Formula	Symmetry	Case	Method	Remark	Result
gaseous SiPhF3	-	name: trifluoro(phenyl)silane	binary-encounter-Bethe (BEB) theory on G0W0 levels//ωB97X-D3(BJ)	not checked against measurements	electron-impact ionization rate constant (Maxwellian EEDF, T$_e$ = 2 eV) 3.4e-16 m³/s; electron-impact ionization rate constant (Maxwellian EEDF, T$_e$ = 3 eV) 2.8e-15 m³/s; electron-impact ionization rate constant (Maxwellian EEDF, T$_e$ = 5 eV) 2e-14 m³/s; electron-impact ionization rate constant (Maxwellian EEDF, T$_e$ = 10 eV) 1.1e-13 m³/s
clean AlN(10-10) surface	-	ordered monolayer of the carboxylic acid C12H25NO2 (R-COOH → RCOO* + H*, R = 11-aminoundecyl, H* on a surface anion), surface density 2.59 molecules per nm², 2 in each cell	BEEF-vdW on rev-vdW-DF2 geometries	this kind of calculation missed its lab check; such changes were mostly too negative	Φ$_{coated}$ − Φ$_{uncoated}$ (step in E$_{vac}$ at zero band bending) -1.34 eV
RhCl(CO)$_2$ adsorbed on silicon-terminated RhSi(011) with the MnP structure (lattice axes b < a < c) and a precoverage of 7.6 I per nm²	-	supercell area of 1.58 nm²	RPBE//rev-vdW-DF2	the same calculation in rev-vdW-DF2 missed its lab check on clean surfaces; it may split as it lands; it binds differently on the clean surface	adsorption energy penalty vs. the clean surface (positive = weaker binding) 1.67 eV
GaP	F-43m	Si on P's site at the Ga core of the Lomer edge dislocation, Burgers vector 1/2⟨110⟩, line along ⟨110⟩, glide plane (001), core structure: 5/7 ring, one defect per 15.4 Å of line	HSE06 on r²SCAN geometries	the same calculation in r2SCAN missed its lab check in Si; includes the potential of a charged line, which depends on the cell; the crystal between the cell's cores is strongly sheared	defect–dislocation binding energy at E$_F$ = E$_V$ + 0.5 eV, positive for attraction 0.98 eV; defect–dislocation binding energy at E$_F$ = E$_V$ + 1.59 eV, positive for attraction 0.55 eV
Al(CH$_3$)$_3$ on the Al-terminated (110) surface of γ-TiAl bearing 6.6 I atoms per nm²	-	supercell area of 1.37 nm²	r²SCAN+rVV10//rev-vdW-DF2	the same calculation in rev-vdW-DF2 missed its lab check on clean surfaces; the surface itself rearranges; may include a further rebuilding of the surface; the slab's lower magnetic state isn't used	chemisorption or physisorption energy (negative if bound) -0.56 eV
NiF$_2$(110)	-	reaction Ni(HCOO)2* → Ni vacancy + Ni(HCOO)2(g) at a top Ni atom (originally bonded to 5 F), 1.20 nm² supercell	HSE06-D3(BJ)//r²SCAN+rVV10	not checked against measurements; another spin state is close in energy	energy required for desorption of the etch product 5.32 eV
Si dangling bond (backed by three Si) with added H near the interface of HfO2/SiO2 on Si(001)	-	depth 0.6 Å in the Si, upper (001) face against SiO$_2$, interface 1	DFT-HSE06	one site in one model	total spin magnetic moment (q = 0) 0.00 μ_B
transition state for the gas-phase protolysis reaction Ti(CH$_3$O)$_2$F$_2$ + CH$_3$OH → Ti(CH$_3$O)$_3$F + HF	-	reaction path with spin multiplicity 1	ωB97X-D3(BJ)	-	imaginary-mode wavenumber (magnitude) 370 cm-1; net Hirshfeld charge on the first reactant moiety -0.06 e
Ga at a Σ = 5 (001) twist boundary in bcc Mo	-	areal solute density 1/0.99 nm⁻²	RPBE	the same calculation in r2SCAN missed its lab check	E$_{seg}$ at the most favorable segregation site, relative to a substitutional site in bulk Mo (negative if bound) -0.51 eV
AsB	F-43m	As-site Ge in the core of the 90° As-core Shockley partial, Burgers vector 1/6⟨112⟩, line along ⟨110⟩, glide plane (111), core structure: glide set, with the double-period reconstruction, one defect per 13.5 Å of line	DFT-r2SCAN	this method missed its lab check in Si; the clean core has a lower form, which was corrected for; includes the potential of a charged line, which depends on the cell	defect–dislocation binding energy at E$_F$ = E$_V$ + 0.11 eV, positive for attraction 1.14 eV; defect–dislocation binding energy at E$_F$ = E$_V$ + 0.54 eV, positive for attraction 1.14 eV
wurtzite GaN	P6$_3$mc	S–vacancy complex (S$_{N}$–V$_{N}$), charge +1, spin 1/2, about C1 symmetry, nucleus: S with 4 Ga at 2.26 to 2.34 Å, part of the defect, 3.61 Å from the atom with the most spin	r²SCAN on HSE06 geometries	-	³³S quadrupolar coupling constant C$_Q$ -3.35 MHz; local spin population from Voronoi analysis -0.001 electrons
hydrogen interstitial defect in amorphous Ga-Sn-Zn oxide of metal composition Ga:Sn:Zn = 1:2:4	-	site mean	HSE06 (relaxed in HSE06) + transition-state theory with r²SCAN prefactors	a learned potential made the glass; not checked against measurements	log10(rate/s⁻¹) at T = 100 °C, metal-bound H hopping to another metal by the lowest-barrier path, charge -1 2.7; log10(rate/s⁻¹) at T = 250 °C, metal-bound H hopping to another metal by the lowest-barrier path, charge -1 5.8; log10(rate/s⁻¹) at T = 400 °C, metal-bound H hopping to another metal by the lowest-barrier path, charge -1 7.5
amorphous In-Ga-Zn oxide (In:Ga:Zn = 2:3:1)	-	O atom (neighbours Ga at 1.87 Å (which has 4 O), Ga at 1.87 Å (4 O), Ga at 1.92 Å (4 O)), defect-free, quenched sample 8, 1 eV broadening, energy scale calibrated to ZnO's measured peak	r²SCAN with half a core hole	such values missed their lab check; a learned potential made the glass	onset energy of the oxygen K-edge NEXAFS spectrum at the 0.25 Mb level 533.25 eV; O K-edge XAS intensity-weighted average energy (IWAE, 528–548 eV) 539.29 eV; E$_{peak}$ (O K-edge XAS, peak 1 of 3) 536.5 eV; energy of the 2nd of 3 peaks in the O K-edge XANES 539.9 eV; energy of the 3rd of 3 absorption maxima at the oxygen K edge 542.2 eV
polar orthorhombic HfO$_2$	Pca2$_1$	La–N complex (La$_{Hf}$–N$_{O}$), lowest-energy structure taken separately for each charge	DD-r²SCAN	its two charges lie on unlike sites or axes; not checked against measurements	trap level E$_t$ − E$_v$ (0/+) 2.37 eV; pressure coefficient of ε(+1/0) − E$_V$ -7 meV/GPa; pressure derivative of the (+1/0) level depth below the conduction-band minimum 19 meV/GPa
gaseous SiCpMe2	-	name: (cyclopentadienyl)dimethylsilicon	binary-encounter-Bethe (BEB) theory on G0W0 levels//ωB97X-D3(BJ)	not checked against measurements	electron-impact ionization rate constant (Maxwellian EEDF, T$_e$ = 2 eV) 1.1e-15 m³/s; electron-impact ionization rate constant (Maxwellian EEDF, T$_e$ = 3 eV) 6.8e-15 m³/s; electron-impact ionization rate constant (Maxwellian EEDF, T$_e$ = 5 eV) 3.7e-14 m³/s; electron-impact ionization rate constant (Maxwellian EEDF, T$_e$ = 10 eV) 1.7e-13 m³/s
W(110) with its terrace covered by 3.5 Br per nm²	-	etch step *WBr4 + *Br → WBr5(g) (the W is an adatom, and takes Br from the terrace), 1.13 nm² supercell	rev-vdW-DF2//r²SCAN+rVV10	not checked against measurements; other bonds change too	reaction energy with the adsorbed products as the final state 0.81 eV